We ran DFT-r2SCAN on InAu5Sb2 (P21/m) and found that its shortest distance between two atoms is 2.713 Å. We ran DFT-r2SCAN on Al6NbTi (C2/m) and found that its shortest distance between two atoms is 2.691 Å. When ZnCdSSe (Pm) is calculated with DFT-r2SCAN, the shortest distance between two atoms is 2.339 Å. When TaTiO4 (P2_1/c) is calculated with DFT-r2SCAN, the shortest distance between two atoms is 1.974 Å.